| Compound | System | Theory | Remark | Result |
|---|---|---|---|---|
| BiPh3 adsorbed on α-cristobalite SiO2(101) with 4.9 single silanols per nm² | associative (non-dissociative) adsorption at 0.61 nm⁻² | r²SCAN+rVV10 | - | shortest nonbonded distance from adsorbate Bi to surface O 3.21 Å; largest change in Bi-C bond length on adsorption 0.019 Å |
| (2×2)-O/Ru(0001) (0.25 ML, hcp hollow) | C atom (bonded to 3 H and S) of intact adsorbed MeSH, adsorption density 0.99 nm⁻² | r²SCAN ΔSCF on r²SCAN+rVV10 geometries | not checked against measurements | core-level C 1s binding-energy shift (relative to C bonded to 3 H and S in gaseous MeSH, after adding the adsorbate-free surface's work function) -1.56 eV; initial-state part of the C 1s shift (relative to C bonded to 3 H and S in gaseous MeSH, after adding the adsorbate-free surface's work function) 1.04 eV; final-state (screening) part of the C 1s shift (relative to C bonded to 3 H and S in gaseous MeSH, after adding the adsorbate-free surface's work function) -2.60 eV |
| amorphous InGaZnO4 of low density (4.75 g/cm³) | Zn atom (bonded to 4 O; 2.48 Å from the defect) at interstitial H (charge -1; as a hydroxyl; nearest metals Zn at 2.5 Å, In at 2.9 Å, Ga at 3.3 Å, Ga at 3.4 Å and Zn at 3.6 Å) | LAK on r²SCAN geometries | such values missed their lab check; a learned potential made the glass; it may ionize in a larger cell; metals trap two of the electrons, and in HSE06 such forms are almost never as stable as charge +1; the sign means little, as η is near 1 | quadrupole coupling C_Q of ⁶⁷Zn 19.8 MHz |
| elemental silicon (Si) | Bi–vacancy pair (E center) (Bi(Si)–V(Si)), total magnetic moment 1 μB for q = 0 and 2 μB for q = -1 | r²SCAN + one-dimensional multiphonon theory with HSE06 coupling | the spin is unsure; may be a broken-symmetry spin state; other routes probably dominate; such values missed their lab check badly, and real capture can be far faster | direct multiphonon capture cross-section at 300 K (electron capture at charge 0) 8.9e-16 cm² |
| the reaction AlH2Cl* → AlH2* + Cl* on Al/Ir-terminated IrAl(110) | - | harmonic transition-state theory on rev-vdW-DF2 | this method missed its lab check on barriers; a bond is so stretched that an adsorbate may be little more than its pieces | log10 of the forward rate constant in s⁻¹ (200 °C) 3.3; log10 of the forward rate constant in s⁻¹ (300 °C) 4.9; log10 of the forward rate constant in s⁻¹ (400 °C) 6.0; log10 of the backward rate constant in s⁻¹ (300 °C, per site at unit coverages) 11.9 |
| gas-phase dissociative electron attachment e⁻ + MoCpCl(CO)2 → MoCpCl(CO)⁻ + CO | - | r²SCAN-D4//ωB97X-D3(BJ) | not checked against measurements; a ground state's spin is unsure | thermochemical threshold energy at 0 K 0.23 eV |
| anatase cell of 8 TiO2 units with 1 of its titanium atoms replaced by zirconium | (001) film at -2% biaxial strain, space group P2, the ideal anatase cell's axes a ≤ b, single domain at 0 K and fixed strain | DFT (LDA) | the same calculation in r2SCAN+rVV10 missed its lab check; its symmetry isn't settled | permittivity between fields of ±1 MV/cm (normal to the film) 24.7; polarization induced by 1 MV/cm (normal to the film) 2.10 μC/cm²; energy density stored at 1 MV/cm (normal to the film) 1.05 J/cm³ |
| clean α-Al2O3(0001) surface | surface Al atom (bonded to 3 O, and to Cl of the adsorbate; 0.5 Å above the adsorbate-free surface's top heavy atom; one of 2 alike) beside the adsorbed product of the step HfCl3* → HfCl2* + Cl* (earlier: HfCl4 dissociates at its bond to Cl), adsorption density 0.73 nm⁻² | r²SCAN on r²SCAN+rVV10 geometries | the product may have lower forms | Bader charge of Al (ground state) 2.47 e; Bader charge of Al (with the core hole, counting its charge) 2.89 e; range of the initial-state Al 2p3/2 shifts over the like atoms (highest less lowest) 0.51 eV |
| gaseous TaH2F⁺ | doublet, cation of: fluorodihydridotantalum | ωB97X-D3(BJ) | - | zero-point energy 0.406 eV |
| clean (110) surface of tungsten | inhibitor layer of trimethylamine (bound by NMe3 → C3H8N* + ½ H2), 1.48 nm² slab cell, inhibitor loading 0.7 molecules/nm² | r²SCAN+rVV10 | - | fraction of the surface covered by the molecules' van der Waals spheres 0.19; diameter of the widest opening 8.5 Å; mean height of the molecules' top atoms above the surface 4.1 Å |
| (111)-oriented CoSi2 with a bare surface ending in the atomic planes Si, Co, Si | intact adsorbed tBuNH2, adsorption density 0.91 nm⁻² | r²SCAN on r²SCAN+rVV10 geometries | - | work function with the adsorbate 3.91 eV |
| elementary step N2H4* → 2NH2* on the Mo(321) surface | - | optB88-vdW//rev-vdW-DF2 | the same calculation in rev-vdW-DF2 missed its lab check | activation barrier from the adsorbed reactant 0.12 eV; energy of the transition state relative to the gas-phase reactant -1.73 eV |
| Si0.5Ge0.5(100)-(2×1) surface, each dimer atom capped by one H | etch step (*Ge)2GeF2 + HF(g) + H2O(g) → (*Ge)GeF3 + *GeH + H2O(g) (HF breaking the Ge-Ge back bond, with H2O as the proton's relay; once the site has reacted with 1 HF), cell area 1.22 nm² | RPBE//r²SCAN+rVV10 | r2SCAN+rVV10 missed its lab check on barriers; one random arrangement of the alloy | activation barrier (from the adsorbed state) 1.64 eV; transition-state energy (relative to the separated reactants) 1.48 eV; reverse barrier (from the adsorbed products) 1.18 eV |
| (31-44) twin boundary in hcp rhenium | - | DFT-r2SCAN | not checked against measurements | work of cleaving the perfect crystal on the boundary's planes 7.45 J/m² |
| gaseous Rh(C5Me5)(CO) | name: carbonyl(pentamethylcyclopentadienyl)rhodium | r²SCAN-D4//ωB97X-D3(BJ) | a ground state's spin is unsure | electronic energy of the triplet relative to the singlet -0.02 eV |
| the aqueous cleavage of the Si-C bond of Si(OH)3-CH3 (a cluster model of a low-k organosilicate) by water | 3 further explicit waters, in pure water, associative path | DLPNO-CCSD(T)/CBS//B3LYP-D4 plus ωB97M-V/SMD solvation | this method missed its lab check | Gibbs energy barrier at 25 °C (largest rise from the reactants or any minimum reached first) 220.0 kJ/mol; log10 of the Eyring rate per bond in s⁻¹ (25 °C, in pure water) -25.7 |